Computed values

r2SCAN gives Si on Hf's site next to Y on Hf's site in HfO2 (Pca21) (charge -1, C1 symmetry) a mean distance from Si to 4 O neighbours (for the defect's Si) of 1.696 Å and a net spin moment of 0 μB.